Simulation summary

transition-state theory on optB88-vdW//r2SCAN+rVV10 gives the reaction N-H* + HfCp(NMe2)3 → N-Hf(C5H5)(NMe2)2* + HNMe2 (HfCp(NMe2)3 = (cyclopentadienyl)tris(dimethylamido)hafnium) at a full inhibitor layer of methanesulfonic acid (bound by MeSO3H + NH2* → CH3SO3* + NH3; 3.4 per nm²) on amorphous Si3N4 with 4.3 NH2 and 4.3 NH per 100 Å² of surface (1.16 nm² cell, gas at 10 Pa) (remark: not checked against measurements; a spectator ligand has slipped on or left its metal; from a constrained structure, not a true saddle; its edge-sharing tetrahedra may be unusually reactive; one patch of a glass that a learned potential made; the slab has a lower form; with estimated vibrations) a log10(r_net / s⁻¹) per site at 150 °C, competing reactions neglected of -23.6, a log10(r_net / s⁻¹) per site at 250 °C, competing reactions neglected of -19.9 and a log10(r_net / s⁻¹) per site at 350 °C, competing reactions neglected of -17.4.
transition-state theory on HSE06-D3(BJ)//r2SCAN+rVV10 predicts that the reaction [C2H3O2]* + Mo(NMe2)4 → NMe2* + [C2H3O2]Mo(NMe2)3 (Mo(NMe2)4 = tetrakis(dimethylamido)molybdenum) at a full inhibitor layer of acetic acid (bound by AcOH + OH* → C2H3O2* + H2O; 3.4 per nm²) on amorphous SiO2 with 4.1 OH per nm² (1.45 nm² cell, gas at 10 Pa) (remark: not checked against measurements; an unconfirmed saddle; one patch of a glass that a learned potential made; the slab has a lower form; with estimated vibrations) has a log10(r_net / s⁻¹) per site at 150 °C, competing reactions neglected of -6.9, a log10(r_net / s⁻¹) per site at 250 °C, competing reactions neglected of -6.6 and a log10(r_net / s⁻¹) per site at 350 °C, competing reactions neglected of -6.3.
transition-state theory on optB88-vdW//r2SCAN+rVV10 gives the reaction HfCl4 → HfCl3* + Cl* at a full inhibitor layer of benzenethiol (bound by PhSH → C6H5* + S* + ½ H2; 1.9 per nm²), less one molecule per cell, on clean Ru(0001) (1.57 nm² cell, gas at 10 Pa) (remark: not checked against measurements; the product can fall back, so it assumes a further step that takes 1 s; with estimated vibrations) a log10(r_net / s⁻¹) per site at 150 °C, competing reactions neglected of 0.9, a log10(r_net / s⁻¹) per site at 250 °C, competing reactions neglected of 0.8 and a log10(r_net / s⁻¹) per site at 350 °C, competing reactions neglected of 0.8.
transition-state theory on HSE06-D3(BJ)//r2SCAN+rVV10 predicts that the reaction [C4H4N]* + HfCp(NMe2)3 → NMe2* + [C4H4N]Hf(C5H5)(NMe2)2 (HfCp(NMe2)3 = (cyclopentadienyl)tris(dimethylamido)hafnium) at a full inhibitor layer of pyrrole (bound by pyrrole + OH* → C4H4N* + H2O; 3.3 per nm²), less one molecule per cell, on a-HfO2 with a surface OH coverage of 6.7 per nm² (1.19 nm² cell, gas at 10 Pa) (remark: not checked against measurements; from a constrained structure, not a true saddle; one patch of a glass that a learned potential made; with estimated vibrations) has a log10(r_net / s⁻¹) per site at 150 °C, competing reactions neglected of -5.8, a log10(r_net / s⁻¹) per site at 250 °C, competing reactions neglected of -3.5 and a log10(r_net / s⁻¹) per site at 350 °C, competing reactions neglected of -3.7.
transition-state theory on r2SCAN+rVV10 gives the reaction SiH2(NEt2)2 → SiH2(NEt2)* + NEt2* (SiH2(NEt2)2 = bis(diethylamino)silane) at a full inhibitor layer of (dimethylamino)trimethylsilane (bound by SiMe3(NMe2) → SiC5H14N* + ½ H2; 2.0 per nm²) on clean W(110) (1.48 nm² cell, gas at 10 Pa) (remark: not checked against measurements; from a constrained structure, not a true saddle; other bonds change too; the inhibitors move aside, over an unknown barrier; the top may be a constrained point on the way into the layer; with estimated vibrations) a log10(r_net / s⁻¹) per site at 150 °C, competing reactions neglected of 0.8, a log10(r_net / s⁻¹) per site at 250 °C, competing reactions neglected of 0.0 and a log10(r_net / s⁻¹) per site at 350 °C, competing reactions neglected of -0.6.
transition-state theory on optB88-vdW//r2SCAN+rVV10 predicts that the reaction [C5HF6O2]* + Mo(CO)6 → [C5HF6O2]Mo(CO)5* + CO at a full inhibitor layer of hexafluoroacetylacetone (enol) (bound by Hhfac + OH* → C5HO2F6* + H2O; 2.7 per nm²), less one molecule per cell, on a-Al2O3 with a surface OH coverage of 7.2 per nm² (1.11 nm² cell, gas at 10 Pa) (remark: not checked against measurements; one patch of a glass that a learned potential made; the slab has a lower form; with estimated vibrations) has a log10(r_net / s⁻¹) per site at 150 °C, competing reactions neglected of -14.8, a log10(r_net / s⁻¹) per site at 250 °C, competing reactions neglected of -12.0 and a log10(r_net / s⁻¹) per site at 350 °C, competing reactions neglected of -10.1.